Within r2SCAN+rVV10, CuPd(110) in contact with dimolybdenum carbide (111) is found to have an interfacial work of separation of 3.35 J/m², a W_ad (capped at 2γ_metal) of 3.35 J/m², an equilibrium contact angle of 44.2 ° and an equilibrium interfacial distance d_0 of 1.58 Å.

Within r2SCAN+rVV10, an yttrium fluorosulfide (0001)/tin selenide (100) [Pnma] junction is found to have an interfacial work of separation of 0.307 J/m², a shortest interatomic distance across the interface of 2.92 Å and an interface dipole Δ of 1.03 eV.

Within r2SCAN, Sc3MnO (Pm-3m) is found to have a compression modulus of 98 GPa.

a PtCoO2(01-12)/copper(110) junction, lattice match 2 was studied in r2SCAN+rVV10, where its interfacial work of separation equals 2.20 J/m², its shortest interatomic distance across the interface equals 1.97 Å and its contact potential difference Φ(PtCoO2) − Φ(Cu) equals 0.438 eV.

a silver(111)/4H silicon carbide (11-20) junction, lattice match 2 was studied in r2SCAN+rVV10 (remark: this method failed a lab check: work of separation), where its interfacial work of separation equals 1.83 J/m².

a titanium disulfide (0001)/indium fluoride (01-12) junction was studied in r2SCAN+rVV10, where its interfacial work of separation equals 0.274 J/m², its shortest interatomic distance across the interface equals 2.98 Å and its interface dipole Δ equals -0.151 eV.

Within r2SCAN+rVV10, a barium trisulfide (001)/calcium scandate (001) junction is found to have an interfacial work of separation of 0.690 J/m², a shortest interatomic distance across the interface of 2.59 Å and an interface dipole Δ of 1.12 eV.

Within r2SCAN, Sc3MgO (P3m1) is found to have a formation energy of -1.24 eV atom⁻¹.

a cubic zirconia(110)/magnesium boron nitride (10-10) junction was studied in r2SCAN+rVV10, where its interfacial work of separation equals 1.88 J/m², its shortest interatomic distance across the interface equals 1.98 Å and its interface dipole Δ equals 0.741 eV.

Within r2SCAN+rVV10 with HSE06 band edges, lead sulfide (100) on a silver bromide (100) substrate is found to have a VBO (PbS relative to AgBr) of 0.723 eV and a CBO (PbS relative to AgBr) of -0.777 eV.

Within r2SCAN+rVV10 with HSE06 band edges, Fm-3m KF(100) on Cmc21 Bi2GeO5(100) is found to have a VBO (KF relative to Bi2GeO5) of -2.40 eV and a CBO (KF relative to Bi2GeO5) of 2.47 eV.

Within r2SCAN+rVV10 with HSE06 band edges, potassium fluoride (100) on a thallium chloride (110) substrate, lattice match 2 is found to have a VBO (KF relative to TlCl) of -2.60 eV and a CBO (KF relative to TlCl) of 3.54 eV.

Within r2SCAN+rVV10, P-3m1 Pr2O2Se(01-11) on Pnnm CaBr2(110) is found to have an interfacial work of separation of 0.367 J/m², a shortest interatomic distance across the interface of 2.24 Å and an interface dipole Δ of -1.11 eV.

Within r2SCAN+rVV10, P-6m2 NbN(10-11) on Cmc21 MoP2(111) is found to have an interfacial work of separation of 3.69 J/m², a shortest interatomic distance across the interface of 2.32 Å and a contact potential difference Φ(NbN) − Φ(MoP2) of -1.27 eV.

Within r2SCAN+rVV10, Fm-3m Ir2P(100) on Fm-3m MgO(100) is found to have a shortest interatomic distance across the interface of 2.28 Å and an interface dipole Δ of 2.85 eV.

Within r2SCAN+rVV10 with HSE06 band edges, Co2FeAl(100) deposited on lithium chloride (100) (remark: this method failed a lab check: a barrier's change between two metals on one substrate) is found to have an n-type barrier height of 3.25 eV and a p-type barrier height of 4.65 eV.